Compound; Symmetry; Case; Functional; Remark; Defect formation enthalpy ΔH_f [eV]
Mg₄HfTiO₈; C2/m; neutral Ti-on-Mg antisite defect (4-fold site), relative to the pure elements, supercell of 28 atoms; r2SCAN+D3(BJ)-ATM; doubtful: it includes the strain energy of another functional's geometry; 0.78
Ga2SeS; -; neutral S-on-Se antisite in a sheet, 48-atom cell, from the pure elements; DFT (PBE); -; -0.15